DFT results

## reaction Cu(Me-amd)* → Cu* + Me-amd* on Al-terminated θ-CuAl2(001) precovered with 15.7 Al per nm², 1.46 nm² cell, Me-amd: N,N'-dimethylacetamidinate
harmonic transition-state theory on RPBE//rev-vdW-DF2 results
remark: the surface itself rearranges; an adsorbed state may be short-lived; may be too fast, as any rise to the separated fragments isn't counted
log10 of the forward rate constant in s⁻¹ (200 °C): 7.6
log10 of the forward rate constant in s⁻¹ (300 °C): 8.5
log10 of the forward rate constant in s⁻¹ (400 °C): 9.1

## reaction SiH3N(CH3)2* → SiH2N(CH3)2* + H* on Si-terminated CoSi2(111) precovered with 3.6 CO per nm², supercell area of 1.12 nm²
harmonic transition-state theory on rev-vdW-DF2 results
remark: this method missed its lab check on clean surfaces' barriers; any barrier to entering the layer is left out; may be too fast, as any rise to the separated fragments isn't counted
log10 of the reaction probability per collision from the gas (300 °C, if the layer doesn't block it): -3.2

## the reaction (CH3)2NNH2* → CH3N(CH2)NH2* + H* on Rh(111) precovered with 9.9 CO per nm², 1.01 nm² cell
harmonic transition-state theory on rev-vdW-DF2 results
remark: this method missed its lab check on clean surfaces' barriers; the layer rearranges into a higher form than its reference, and a lower one may exist; may be too fast, as any rise to the separated fragments isn't counted
log10 of the forward rate constant in s⁻¹ (200 °C): 8.1
log10 of the forward rate constant in s⁻¹ (300 °C): 9.2
log10 of the forward rate constant in s⁻¹ (400 °C): 9.9

## ferroelectric Pca2_1 Hf0.5Zr0.5O2(001) film sandwiched between O-terminated RuO2(100) electrodes under short-circuit conditions, 8 cation planes thick, ordered alloy, rutile RuO2 strained to fit the film, abrupt single-domain model, polarization counted from cubic fluorite, with 1/2 O added and 1/2 H added for each outermost cation at its top interface
TASK on r2SCAN+rVV10 geometries results
remark: not checked against measurements; sensitive to spin; such voltages were far off in lab checks, mostly with the wrong sign
built-in voltage (top electron barrier minus bottom, at zero displacement field): 1.28 V